DFT results

Compound & Space group & Functional & Calculated density [g/cm3] & Formation energy ΔE$_{cp}$ relative to the most competing phases [meV/atom] & E$_{coh}$ [eV per atom] & Density of states at the Fermi energy [per eV per atom] \\
\hline
KTa$_5$Ru$_4$Se$_2$ & P4/mmm, no. 123 & r2SCAN+rVV10 & 12.15 & 182 & 6.72 & 0.48 \\